Computed values

C_{N}–C_{Si} in β-trisilicon tetranitride (charge 0, Cs symmetry, local vibrational mode: the 2nd highest of 3, mainly a stretch of N-C, in a phonon gap) was studied in PBEsol at r²SCAN's lattice (remark: its lab check passed, but had no case like this; may lie within the host's longitudinal optical band), where its harmonic vibrational frequency equals 779 cm^-1.